Task: estimate the MACE-MPA-0 (machine-learned potential) result for Sn2AuPd8(001) [Immm] (6.0 Å slab).
Answer: surface energy 1.31 J/m2

Q: What does MACE-MPA-0 (machine-learned potential) give for In_Ti in SnTiS4 [I-4] (1/5 substitution)?
A: The substitution energy is 2.48 eV.

Task: estimate the HSE06 result for the (001) surface of BaPt4Si4 [I4/m] (4.6 Å film) (remark: doubtful: it includes the strain energy of another functional's geometry).
Answer: surface energy 1.13 J/m2

Task: estimate the MACE-MPA-0 (machine-learned potential) result for CoPt5Cu4 [P4/mmm].
Answer: volume 13.8 Å³/atom

Q: What does HSE06 give for Ag_In in InPd9Mg2 [P4/mmm] (1/4 substitution)?
A: The density of states within about 0.4 eV of the Fermi level is 0.603 states/eV per atom.

Task: estimate the HSE12 result for a neutral Al-on-Zr antisite in Zr2PtPdAl2 [P-6m2] (36-atom cell).
Answer: density of states within about 0.4 eV of the Fermi level 0.415 states/eV per atom

Task: estimate the SCAN+rVV10 result for VRuAg2 [P4/nmm] (remark: doubtful: it includes the strain energy of another functional's geometry).
Answer: energy of formation -0.08 eV/atom

Q: What does SOGGA give for a (001) thin film of FeZr2Sc (≈8-Å-thick layer, indices in the ordered crystal's lattice basis)?
A: The density of states within about 0.2 eV of the Fermi level is 1.407 states/eV per atom.

Task: estimate the optB88-vdW result for neutral Al_Mo (next to 9 Al and 3 Ni) in Al9NiMo2 [P1] (supercell size: 36 atoms).
Answer: density of states within about 0.4 eV of the Fermi level 0.337 states/eV per atom

Task: estimate the HISS result for Mn_Fe (site 4 of 5) in Co3Fe5B4 [Cm] (1/15 substitution).
Answer: density of states within about 0.4 eV of the Fermi level 0.201 states/eV per atom, spin polarisation near the Fermi level 13.90 %, net spin moment of the cell 55.73 μB and largest spin moment on one atom 3.423 μB

Task: estimate the PBEsol+D3(BJ)-ATM result for SnAu8 [I4/mmm].
Answer: density of states within about 0.2 eV of the Fermi level 0.318 states/eV per atom

Q: What does r2SCAN give for neutral Si_Cu in CuRhScSi2 [I-4m2] (supercell size: 25 atoms)?
A: The density of states within about 0.4 eV of the Fermi level is 0.468 states/eV per atom.

Q: What does r²SCAN+SOC give for ZrHfC(11-20) [P3m1] (8.2 Å slab)?
A: The work function is 3.18 eV.

Q: What does r²SCAN+rVV10 give for AlCuNiNb(110) [F-43m] (6.3 Å slab)?
A: The surface energy is 2.26 J/m2.

Task: estimate the PBEsol result for Mn2ErSi2(100) [I4/mmm] (3.8 Å slab) (remark: doubtful).
Answer: density of states within about 0.2 eV of the Fermi level 2.026 states/eV per atom

Q: What does r2SCAN give for Br substituting for Ge in hexagonal-diamond Ge [P63/mmc] (1 in 48)?
A: The lattice constant a is 4.030 Å, the lattice constant c is 6.630 Å, the mean distance from the doped site to its 4 nearest neighbours is 2.806 Å and the change in volume per atom is 2.348 %.